Computed values

ordered Mg0.5Zn0.5Te (space group P-31m) by LDA (VWN) (remark: doubtful: it includes the strain energy of another functional's geometry) => energy relative to the composition-weighted average of MgTe and ZnTe in their P63/mmc forms 29.87 meV per atom